Calculated properties

1. amorphous In-Ga-Zn oxide (In:Ga:Zn = 1:2:1), O atom (neighbours Ga at 1.82 Å (which has 4 O), Ga at 1.85 Å (4 O), In at 2.30 Å (4 O); 3.62 Å from the defect) at an O vacancy (charge 0; the missing O was bonded to 1 In and 3 Ga; nearest metals Ga at 1.4 Å, In at 2.0 Å, Ga at 2.3 Å, Ga at 2.6 Å and Ga at 3.5 Å): LAK ΔSCF on r²SCAN geometries (remark: not checked against measurements; a learned potential made the glass) O 1s core-level shift (CLS) from the mean O binding energy in the pristine film -0.14 eV
2. bare monoclinic-phase HfO$_{2}$ (001) substrate, N atom (in C10H30N5Ta; bonded to 2 C and Ta; one of 3 alike) of reacted Ta(NMe2)5 (split into C8H24N4Ta (on Hf and O) and C2H6N (on Hf)), 0.95 nm⁻² coverage: r²SCAN ΔSCF on r²SCAN+rVV10 geometries (remark: not checked against measurements; the surface is metastable, as it has a lower form; includes a rearrangement of the slab; other products may be lower) N 1s core-level shift vs. N bonded to 2 C and Ta in gas-phase Ta(NMe2)5, averaged over 5 such atoms 0.49 eV, initial-state term of the N 1s BE shift, ref. N bonded to 2 C and Ta in gaseous Ta(NMe2)5 (average of 5 such atoms) 1.55 eV, screening part of the nitrogen 1s chemical shift, ref. N bound to 2 C and Ta in gaseous PDMAT, averaged over 5 such atoms -1.06 eV
3. H interstitial near the o-Hf$_{0.5}$Zr$_{0.5}$O$_{2}$(100)/a-Al$_{2}$O$_{3}$ interface, amorphous Al$_{2}$O$_{3}$ layer, 3.5 Å away from interface 1, bonded to 1 oxygen when the charge is +1 and to 2 aluminum when it is -1: HISS (remark: one site in one model; one charge is only metastable; its depth differs with its charge; the same calculation in HSE06 missed its lab check) defect charge transition energy (+1/0) above the valence band edge of orthorhombic Hf$_{0.5}$Zr$_{0.5}$O$_{2}$ 6.50 eV
4. Br-exchanged β-Si$_{3}$N$_{4}$(0001) (initially 6.0 OH and 6.0 NH per nm², 0.7 OH per nm² replaced by Br), cell area 1.50 nm²: r²SCAN+rVV10 (remark: from a provisional projection; the starting surface has a lower form) average Si-N back-bond ICOHP before surface modification (bonds that stay intact, surface Si that receives 1 added Br) -8.18 eV, mean ICOHP of the intact Si–N back bonds after modification, for surface Si bonded to 1 added Br -8.17 eV